Computed values

According to r²SCAN+SOC + Boltzmann transport with a constant mean free path, Mo2RuB2 (Pnnm) (r2SCAN structure, axes c < a < b) (remark: not checked against measurements) has a [ρ(B) − ρ(0)]/ρ(0) (orbital, B ⊥ J, mean of three axes, Bλ = 100 T nm) of 4.9 %, a [ρ(B) − ρ(0)]/ρ(0) (orbital, B ⊥ J, mean of three axes, Bλ = 1000 T nm) of 100 %, a longitudinal orbital magnetoresistance Δρ/ρ at Bℓ = 100 T nm, averaged over three axes of 1.7 % and a longitudinal orbital magnetoresistance Δρ/ρ at Bℓ = 1000 T nm, averaged over three axes of 23 %.
At the HSE06 + Boltzmann transport with a constant mean free path level, LuPdGa2 (Cmcm) (r2SCAN-relaxed structure, a < c < b) (remark: not checked against measurements) shows a [ρ(B) − ρ(0)]/ρ(0) (orbital, B ⊥ J, mean of three axes, Bλ = 100 T nm) of 0.89 %, a [ρ(B) − ρ(0)]/ρ(0) (orbital, B ⊥ J, mean of three axes, Bλ = 1000 T nm) of 26 %, a longitudinal orbital magnetoresistance Δρ/ρ at Bℓ = 100 T nm, averaged over three axes of 0.33 % and a longitudinal orbital magnetoresistance Δρ/ρ at Bℓ = 1000 T nm, averaged over three axes of 9.8 %.
According to LAK + Boltzmann transport with a constant mean free path, nickelphosphide (Ni3P) (at the r2SCAN equilibrium geometry) (remark: not checked against measurements) has a [ρ(B) − ρ(0)]/ρ(0) (orbital, B ⊥ J, mean of three axes, Bλ = 100 T nm) of 2.3 %, a [ρ(B) − ρ(0)]/ρ(0) (orbital, B ⊥ J, mean of three axes, Bλ = 1000 T nm) of 62 %, a longitudinal orbital magnetoresistance Δρ/ρ at Bℓ = 100 T nm, averaged over three axes of 0.98 % and a longitudinal orbital magnetoresistance Δρ/ρ at Bℓ = 1000 T nm, averaged over three axes of 24 %.
At the PBEsol + Boltzmann transport with a constant mean free path level, Pd3In (Pm-3m) (at the r2SCAN equilibrium geometry) (remark: not checked against measurements) shows a [ρ(B) − ρ(0)]/ρ(0) (orbital, B ⊥ J, mean of three axes, Bλ = 100 T nm) of 1.5 %, a [ρ(B) − ρ(0)]/ρ(0) (orbital, B ⊥ J, mean of three axes, Bλ = 1000 T nm) of 38 %, a longitudinal orbital magnetoresistance Δρ/ρ at Bℓ = 100 T nm, averaged over three axes of 0.67 % and a longitudinal orbital magnetoresistance Δρ/ρ at Bℓ = 1000 T nm, averaged over three axes of 14 %.
According to HSE06 + Boltzmann transport with a constant mean free path, 1T-Nb2CS2 (at the r2SCAN equilibrium geometry) (remark: not checked against measurements; without dispersion, so weakly bound layers or chains may lie too far apart) has a [ρ(B) − ρ(0)]/ρ(0) (orbital, B ⊥ J, mean of three axes, Bλ = 100 T nm) of 1.6 %, a [ρ(B) − ρ(0)]/ρ(0) (orbital, B ⊥ J, mean of three axes, Bλ = 1000 T nm) of 56 %, a longitudinal orbital magnetoresistance Δρ/ρ at Bℓ = 100 T nm, averaged over three axes of 1.2 % and a longitudinal orbital magnetoresistance Δρ/ρ at Bℓ = 1000 T nm, averaged over three axes of 18 %.
According to r²SCAN + Boltzmann transport with a constant mean free path, rhombohedral Cu9S5 (at the r2SCAN equilibrium geometry) (remark: not checked against measurements) has a [ρ(B) − ρ(0)]/ρ(0) (orbital, B ⊥ J, mean of three axes, Bλ = 100 T nm) of 3.5 %, a [ρ(B) − ρ(0)]/ρ(0) (orbital, B ⊥ J, mean of three axes, Bλ = 1000 T nm) of 78 %, a longitudinal orbital magnetoresistance Δρ/ρ at Bℓ = 100 T nm, averaged over three axes of 2.6 % and a longitudinal orbital magnetoresistance Δρ/ρ at Bℓ = 1000 T nm, averaged over three axes of 41 %.
According to LAK + Boltzmann transport with a constant mean free path, YCBr (C2/m) (geometry optimized at the r²SCAN level, axis convention b < a < c) (remark: not checked against measurements; without dispersion, so weakly bound layers or chains may lie too far apart) has a [ρ(B) − ρ(0)]/ρ(0) (orbital, B ⊥ J, mean of three axes, Bλ = 100 T nm) of 0.75 %, a [ρ(B) − ρ(0)]/ρ(0) (orbital, B ⊥ J, mean of three axes, Bλ = 1000 T nm) of 39 %, a longitudinal orbital magnetoresistance Δρ/ρ at Bℓ = 100 T nm, averaged over three axes of 0.48 % and a longitudinal orbital magnetoresistance Δρ/ρ at Bℓ = 1000 T nm, averaged over three axes of 19 %.
At the r²SCAN + Boltzmann transport with a constant mean free path level, SrGaGe (P63/mmc) (r2SCAN structure) (remark: not checked against measurements) shows a [ρ(B) − ρ(0)]/ρ(0) (orbital, B ⊥ J, mean of three axes, Bλ = 100 T nm) of 0.73 %, a [ρ(B) − ρ(0)]/ρ(0) (orbital, B ⊥ J, mean of three axes, Bλ = 1000 T nm) of 31 %, a longitudinal orbital magnetoresistance Δρ/ρ at Bℓ = 100 T nm, averaged over three axes of 0.28 % and a longitudinal orbital magnetoresistance Δρ/ρ at Bℓ = 1000 T nm, averaged over three axes of 12 %.
According to HSE06 + Boltzmann transport with a constant mean free path, Li2PtIn (F-43m) (at the r2SCAN equilibrium geometry) (remark: not checked against measurements) has a [ρ(B) − ρ(0)]/ρ(0) (orbital, B ⊥ J, mean of three axes, Bλ = 100 T nm) of 0.37 %, a [ρ(B) − ρ(0)]/ρ(0) (orbital, B ⊥ J, mean of three axes, Bλ = 1000 T nm) of 17 %, a longitudinal orbital magnetoresistance Δρ/ρ at Bℓ = 100 T nm, averaged over three axes of 0.19 % and a longitudinal orbital magnetoresistance Δρ/ρ at Bℓ = 1000 T nm, averaged over three axes of 6.7 %.
At the LAK + Boltzmann transport with a constant mean free path level, LiPd (P-6m2) (at the r2SCAN equilibrium geometry) (remark: not checked against measurements) shows a [ρ(B) − ρ(0)]/ρ(0) (orbital, B ⊥ J, mean of three axes, Bλ = 100 T nm) of 0.19 %, a [ρ(B) − ρ(0)]/ρ(0) (orbital, B ⊥ J, mean of three axes, Bλ = 1000 T nm) of 8.8 %, a longitudinal orbital magnetoresistance Δρ/ρ at Bℓ = 100 T nm, averaged over three axes of 0.007 % and a longitudinal orbital magnetoresistance Δρ/ρ at Bℓ = 1000 T nm, averaged over three axes of 0.25 %.
According to r²SCAN + Boltzmann transport with a constant mean free path, ZrTiAs (I4/mmm) (at the r2SCAN equilibrium geometry) (remark: not checked against measurements) has a [ρ(B) − ρ(0)]/ρ(0) (orbital, B ⊥ J, mean of three axes, Bλ = 100 T nm) of 3.4 %, a [ρ(B) − ρ(0)]/ρ(0) (orbital, B ⊥ J, mean of three axes, Bλ = 1000 T nm) of 73 %, a longitudinal orbital magnetoresistance Δρ/ρ at Bℓ = 100 T nm, averaged over three axes of 1.6 % and a longitudinal orbital magnetoresistance Δρ/ρ at Bℓ = 1000 T nm, averaged over three axes of 27 %.
At the r²SCAN+SOC + Boltzmann transport with a constant mean free path level, B2 AuZn (Pm-3m) (at the r2SCAN equilibrium geometry) (remark: not checked against measurements; the lattice has imaginary phonons at 295 K in one or more functionals) shows a [ρ(B) − ρ(0)]/ρ(0) (orbital, B ⊥ J, mean of three axes, Bλ = 100 T nm) of 0.33 %, a [ρ(B) − ρ(0)]/ρ(0) (orbital, B ⊥ J, mean of three axes, Bλ = 1000 T nm) of 15 %, a longitudinal orbital magnetoresistance Δρ/ρ at Bℓ = 100 T nm, averaged over three axes of 0.16 % and a longitudinal orbital magnetoresistance Δρ/ρ at Bℓ = 1000 T nm, averaged over three axes of 6.6 %.
At the r²SCAN+SOC + Boltzmann transport with a constant mean free path level, Zr3Cu4Si4 (Immm) (crystal structure from r²SCAN, cell edges a, b, c in order of increasing length) (remark: not checked against measurements) shows a [ρ(B) − ρ(0)]/ρ(0) (orbital, B ⊥ J, mean of three axes, Bλ = 100 T nm) of 1.5 %, a [ρ(B) − ρ(0)]/ρ(0) (orbital, B ⊥ J, mean of three axes, Bλ = 1000 T nm) of 45 %, a longitudinal orbital magnetoresistance Δρ/ρ at Bℓ = 100 T nm, averaged over three axes of 0.77 % and a longitudinal orbital magnetoresistance Δρ/ρ at Bℓ = 1000 T nm, averaged over three axes of 17 %.
According to r²SCAN + Boltzmann transport with a constant mean free path, CaRh6As4 (P-6m2) (at the r2SCAN equilibrium geometry) (remark: not checked against measurements) has a [ρ(B) − ρ(0)]/ρ(0) (orbital, B ⊥ J, mean of three axes, Bλ = 100 T nm) of 1.4 %, a [ρ(B) − ρ(0)]/ρ(0) (orbital, B ⊥ J, mean of three axes, Bλ = 1000 T nm) of 43 %, a longitudinal orbital magnetoresistance Δρ/ρ at Bℓ = 100 T nm, averaged over three axes of 0.85 % and a longitudinal orbital magnetoresistance Δρ/ρ at Bℓ = 1000 T nm, averaged over three axes of 17 %.
At the HSE06 + Boltzmann transport with a constant mean free path level, YPd (Cmcm) (r2SCAN-relaxed structure, a < c < b) (remark: not checked against measurements) shows a [ρ(B) − ρ(0)]/ρ(0) (orbital, B ⊥ J, mean of three axes, Bλ = 100 T nm) of 0.55 %, a [ρ(B) − ρ(0)]/ρ(0) (orbital, B ⊥ J, mean of three axes, Bλ = 1000 T nm) of 21 %, a longitudinal orbital magnetoresistance Δρ/ρ at Bℓ = 100 T nm, averaged over three axes of 0.27 % and a longitudinal orbital magnetoresistance Δρ/ρ at Bℓ = 1000 T nm, averaged over three axes of 12 %.
According to PBEsol + Boltzmann transport with a constant mean free path, TaMoN (P4/nmm) (r2SCAN structure) (remark: not checked against measurements; the lattice has imaginary phonons at 295 K in one or more functionals) has a [ρ(B) − ρ(0)]/ρ(0) (orbital, B ⊥ J, mean of three axes, Bλ = 100 T nm) of 1.3 %, a [ρ(B) − ρ(0)]/ρ(0) (orbital, B ⊥ J, mean of three axes, Bλ = 1000 T nm) of 36 %, a longitudinal orbital magnetoresistance Δρ/ρ at Bℓ = 100 T nm, averaged over three axes of 0.58 % and a longitudinal orbital magnetoresistance Δρ/ρ at Bℓ = 1000 T nm, averaged over three axes of 5.8 %.
According to PBEsol + Boltzmann transport with a constant mean free path, YMgPd (P-62m) (at the r2SCAN equilibrium geometry) (remark: not checked against measurements) has a [ρ(B) − ρ(0)]/ρ(0) (orbital, B ⊥ J, mean of three axes, Bλ = 100 T nm) of 3.7 %, a [ρ(B) − ρ(0)]/ρ(0) (orbital, B ⊥ J, mean of three axes, Bλ = 1000 T nm) of 69 %, a longitudinal orbital magnetoresistance Δρ/ρ at Bℓ = 100 T nm, averaged over three axes of 2.2 % and a longitudinal orbital magnetoresistance Δρ/ρ at Bℓ = 1000 T nm, averaged over three axes of 31 %.
At the r²SCAN + Boltzmann transport with a constant mean free path level, Rh3Te2 (Cmcm) (r2SCAN-relaxed structure, a < c < b) (remark: not checked against measurements) shows a [ρ(B) − ρ(0)]/ρ(0) (orbital, B ⊥ J, mean of three axes, Bλ = 100 T nm) of 2.9 %, a [ρ(B) − ρ(0)]/ρ(0) (orbital, B ⊥ J, mean of three axes, Bλ = 1000 T nm) of 51 %, a longitudinal orbital magnetoresistance Δρ/ρ at Bℓ = 100 T nm, averaged over three axes of 1.6 % and a longitudinal orbital magnetoresistance Δρ/ρ at Bℓ = 1000 T nm, averaged over three axes of 22 %.
At the PBEsol + Boltzmann transport with a constant mean free path level, filled skutterudite SrRu4Sb12 (at the r2SCAN equilibrium geometry) (remark: not checked against measurements) shows a [ρ(B) − ρ(0)]/ρ(0) (orbital, B ⊥ J, mean of three axes, Bλ = 100 T nm) of 4.3 %, a [ρ(B) − ρ(0)]/ρ(0) (orbital, B ⊥ J, mean of three axes, Bλ = 1000 T nm) of 91 %, a longitudinal orbital magnetoresistance Δρ/ρ at Bℓ = 100 T nm, averaged over three axes of 1.7 % and a longitudinal orbital magnetoresistance Δρ/ρ at Bℓ = 1000 T nm, averaged over three axes of 21 %.
According to r²SCAN+SOC + Boltzmann transport with a constant mean free path, TaIrSi (Pnma) (geometry optimized at the r²SCAN level, axis convention b < a < c) (remark: not checked against measurements) has a [ρ(B) − ρ(0)]/ρ(0) (orbital, B ⊥ J, mean of three axes, Bλ = 100 T nm) of 1.7 %, a [ρ(B) − ρ(0)]/ρ(0) (orbital, B ⊥ J, mean of three axes, Bλ = 1000 T nm) of 70 %, a longitudinal orbital magnetoresistance Δρ/ρ at Bℓ = 100 T nm, averaged over three axes of 0.52 % and a longitudinal orbital magnetoresistance Δρ/ρ at Bℓ = 1000 T nm, averaged over three axes of 15 %.
According to r²SCAN+SOC + Boltzmann transport with a constant mean free path, YAuPb (F-43m) (at the r2SCAN equilibrium geometry) (remark: not checked against measurements; its Fermi surface is small, so slight doping could change this greatly; it has a gap, or nearly one, in some functional, so may be no metal) has a [ρ(B) − ρ(0)]/ρ(0) (orbital, B ⊥ J, mean of three axes, Bλ = 100 T nm) of 5.6 %, a [ρ(B) − ρ(0)]/ρ(0) (orbital, B ⊥ J, mean of three axes, Bλ = 1000 T nm) of 160 %, a longitudinal orbital magnetoresistance Δρ/ρ at Bℓ = 100 T nm, averaged over three axes of 0.48 % and a longitudinal orbital magnetoresistance Δρ/ρ at Bℓ = 1000 T nm, averaged over three axes of 3.3 %.
At the LAK + Boltzmann transport with a constant mean free path level, LaCu2Si2 (I4/mmm) (at the r2SCAN equilibrium geometry) (remark: not checked against measurements) shows a [ρ(B) − ρ(0)]/ρ(0) (orbital, B ⊥ J, mean of three axes, Bλ = 100 T nm) of 0.71 %, a [ρ(B) − ρ(0)]/ρ(0) (orbital, B ⊥ J, mean of three axes, Bλ = 1000 T nm) of 24 %, a longitudinal orbital magnetoresistance Δρ/ρ at Bℓ = 100 T nm, averaged over three axes of 0.49 % and a longitudinal orbital magnetoresistance Δρ/ρ at Bℓ = 1000 T nm, averaged over three axes of 19 %.
According to PBEsol + Boltzmann transport with a constant mean free path, Mg2Ni3P (R-3m) (at the r2SCAN equilibrium geometry) (remark: not checked against measurements) has a [ρ(B) − ρ(0)]/ρ(0) (orbital, B ⊥ J, mean of three axes, Bλ = 100 T nm) of 1.3 %, a [ρ(B) − ρ(0)]/ρ(0) (orbital, B ⊥ J, mean of three axes, Bλ = 1000 T nm) of 41 %, a longitudinal orbital magnetoresistance Δρ/ρ at Bℓ = 100 T nm, averaged over three axes of 0.90 % and a longitudinal orbital magnetoresistance Δρ/ρ at Bℓ = 1000 T nm, averaged over three axes of 24 %.
According to r²SCAN + Boltzmann transport with a constant mean free path, Zr5InPb3 (P63/mcm) (at the r2SCAN equilibrium geometry) (remark: not checked against measurements) has a [ρ(B) − ρ(0)]/ρ(0) (orbital, B ⊥ J, mean of three axes, Bλ = 100 T nm) of 4.4 %, a [ρ(B) − ρ(0)]/ρ(0) (orbital, B ⊥ J, mean of three axes, Bλ = 1000 T nm) of 73 %, a longitudinal orbital magnetoresistance Δρ/ρ at Bℓ = 100 T nm, averaged over three axes of 2.0 % and a longitudinal orbital magnetoresistance Δρ/ρ at Bℓ = 1000 T nm, averaged over three axes of 24 %.
According to r²SCAN + Boltzmann transport with a constant mean free path, YAg2In (Fm-3m) (at the r2SCAN equilibrium geometry) (remark: not checked against measurements) has a [ρ(B) − ρ(0)]/ρ(0) (orbital, B ⊥ J, mean of three axes, Bλ = 100 T nm) of 1.7 %, a [ρ(B) − ρ(0)]/ρ(0) (orbital, B ⊥ J, mean of three axes, Bλ = 1000 T nm) of 54 %, a longitudinal orbital magnetoresistance Δρ/ρ at Bℓ = 100 T nm, averaged over three axes of 1.0 % and a longitudinal orbital magnetoresistance Δρ/ρ at Bℓ = 1000 T nm, averaged over three axes of 16 %.
At the HSE06 + Boltzmann transport with a constant mean free path level, Na2CdSn (P63/mmc) (at the r2SCAN equilibrium geometry) (remark: not checked against measurements; its Fermi surface is small, so slight doping could change this greatly) shows a [ρ(B) − ρ(0)]/ρ(0) (orbital, B ⊥ J, mean of three axes, Bλ = 100 T nm) of 8.8 %, a [ρ(B) − ρ(0)]/ρ(0) (orbital, B ⊥ J, mean of three axes, Bλ = 1000 T nm) of 260 %, a longitudinal orbital magnetoresistance Δρ/ρ at Bℓ = 100 T nm, averaged over three axes of 0.33 % and a longitudinal orbital magnetoresistance Δρ/ρ at Bℓ = 1000 T nm, averaged over three axes of 4.3 %.
At the r²SCAN + Boltzmann transport with a constant mean free path level, β1-Mg3In (at the r2SCAN equilibrium geometry) (remark: not checked against measurements) shows a [ρ(B) − ρ(0)]/ρ(0) (orbital, B ⊥ J, mean of three axes, Bλ = 100 T nm) of 7.2 %, a [ρ(B) − ρ(0)]/ρ(0) (orbital, B ⊥ J, mean of three axes, Bλ = 1000 T nm) of 110 %, a longitudinal orbital magnetoresistance Δρ/ρ at Bℓ = 100 T nm, averaged over three axes of 4.1 % and a longitudinal orbital magnetoresistance Δρ/ρ at Bℓ = 1000 T nm, averaged over three axes of 48 %.
According to LAK + Boltzmann transport with a constant mean free path, Lu2Ir3Si5 (Ibam) (r²SCAN geometry, c < a < b setting) (remark: not checked against measurements) has a [ρ(B) − ρ(0)]/ρ(0) (orbital, B ⊥ J, mean of three axes, Bλ = 100 T nm) of 4.1 %, a [ρ(B) − ρ(0)]/ρ(0) (orbital, B ⊥ J, mean of three axes, Bλ = 1000 T nm) of 80 %, a longitudinal orbital magnetoresistance Δρ/ρ at Bℓ = 100 T nm, averaged over three axes of 2.1 % and a longitudinal orbital magnetoresistance Δρ/ρ at Bℓ = 1000 T nm, averaged over three axes of 27 %.
At the r²SCAN+SOC + Boltzmann transport with a constant mean free path level, Ir4Si5 (P21/m) (geometry optimized at the r²SCAN level, axis convention b < a < c) (remark: not checked against measurements) shows a [ρ(B) − ρ(0)]/ρ(0) (orbital, B ⊥ J, mean of three axes, Bλ = 100 T nm) of 0.86 %, a [ρ(B) − ρ(0)]/ρ(0) (orbital, B ⊥ J, mean of three axes, Bλ = 1000 T nm) of 31 %, a longitudinal orbital magnetoresistance Δρ/ρ at Bℓ = 100 T nm, averaged over three axes of 0.24 % and a longitudinal orbital magnetoresistance Δρ/ρ at Bℓ = 1000 T nm, averaged over three axes of 8.4 %.
According to r²SCAN + Boltzmann transport with a constant mean free path, Zr3As2 (Pnma) (r2SCAN-relaxed structure, b < c < a) (remark: not checked against measurements) has a [ρ(B) − ρ(0)]/ρ(0) (orbital, B ⊥ J, mean of three axes, Bλ = 100 T nm) of 5.3 %, a [ρ(B) − ρ(0)]/ρ(0) (orbital, B ⊥ J, mean of three axes, Bλ = 1000 T nm) of 110 %, a longitudinal orbital magnetoresistance Δρ/ρ at Bℓ = 100 T nm, averaged over three axes of 2.4 % and a longitudinal orbital magnetoresistance Δρ/ρ at Bℓ = 1000 T nm, averaged over three axes of 30 %.
According to r²SCAN+SOC + Boltzmann transport with a constant mean free path, Mo3S3Br (R-3) (at the r2SCAN equilibrium geometry) (remark: not checked against measurements) has a [ρ(B) − ρ(0)]/ρ(0) (orbital, B ⊥ J, mean of three axes, Bλ = 100 T nm) of 0.99 %, a [ρ(B) − ρ(0)]/ρ(0) (orbital, B ⊥ J, mean of three axes, Bλ = 1000 T nm) of 33 %, a longitudinal orbital magnetoresistance Δρ/ρ at Bℓ = 100 T nm, averaged over three axes of 0.77 % and a longitudinal orbital magnetoresistance Δρ/ρ at Bℓ = 1000 T nm, averaged over three axes of 20 %.
According to HSE06 + Boltzmann transport with a constant mean free path, YReB4 (Pbam) (r²SCAN geometry, c < a < b setting) (remark: not checked against measurements) has a [ρ(B) − ρ(0)]/ρ(0) (orbital, B ⊥ J, mean of three axes, Bλ = 100 T nm) of 2.2 %, a [ρ(B) − ρ(0)]/ρ(0) (orbital, B ⊥ J, mean of three axes, Bλ = 1000 T nm) of 55 %, a longitudinal orbital magnetoresistance Δρ/ρ at Bℓ = 100 T nm, averaged over three axes of 0.65 % and a longitudinal orbital magnetoresistance Δρ/ρ at Bℓ = 1000 T nm, averaged over three axes of 11 %.